DFT results

| Compound | Symmetry | Theory | Total magnetic moment per atom [μ_B/atom] |
|---|---|---|---|
| Li2NiSn3O8 | R-3m | r2SCAN+U | 0.00 |
| Cs4PuCl7 | C2/m | r2SCAN+rVV10 | 0.42 |
| Rb2CuCl4 | Cmce | r2SCAN+rVV10 | 0.14 |
| Pb2AuUS5 | Cmc21 | r2SCAN+rVV10 | 0.00 |
| Ba2Y2CuPtO8 | Pnma | r2SCAN+U | 0.00 |
| MnGeI4 | C2/m | r2SCAN+U+rVV10 | 0.00 |
| Y4CoSn8 | Pmm2 | r2SCAN meta-GGA | 0.00 |
| V6GaSb | Amm2 | r2SCAN meta-GGA | 0.12 |